DFT results

formula, system, method, remark, log10 of the Eyring rate constant per bond (s⁻¹) in pure water at 80 °C, log10 of the Eyring rate constant per bond (s⁻¹) in pure water at 160 °C
Si–Si bond rupture on H₂O attack in aqueous medium (silicon represented by the cluster Si(OH)3–SiH3), "extra explicit H2O: 4, medium: pure water, mechanism: associative", LC-ωPBE-D3(BJ)/SMD//B3LYP-D4, this method missed its lab check; the change with temperature is unreliable, -4.4, -3.0